Computed values

zincblende gallium nitride in F4̄3m, +1.6% [110] uniaxial strain, lateral dimensions fixed by DFT-LDA => mh* (harmonic average over directions) 0.356 m₀, strain energy 3.117 meV atom⁻¹, applied uniaxial stress (σ > 0 for tension) 5.976 GPa [experiment: unstrained GaN (P63mc): hole mass 0.6 m_e (300 K)]
RbSeO₂F in P2₁/m, +0.8% isotropic strain within the (001) plane by WC => calculated lowest direct bandgap 3.659 eV
Hf₃TaSe₈ in R3̄m by rev-vdW-DF2 => mean density of states in a window of roughly ±0.4 eV centred on EF 0.295 states/eV per atom
CrV2WN4 in P-6m2 by DFT-LDA => volume 8.6 Å³ per atom